First-principles data

Q: What does PBEsol ΔSCF on r2SCAN+rVV10 geometries give for a surface Mo atom (bonded to 10 Mo, and to O of the adsorbate; 1.2 Å below the adsorbate-free surface's top heavy atom) beside reacted HCOOH (split into CHO2 (on Mo) and H (on O)) on Mo(110) with half a monolayer of O adsorbed at three-fold hollows in a (2×1) pattern (coverage 0.89 per nm²) (remark: other products may be lower)?
A: The Fermi-referenced Mo 3d5/2 XPS binding energy calibrated to a single measured peak is 227.70 eV and the ΔBE(Mo 3d5/2) vs. the substrate peak is -0.20 eV.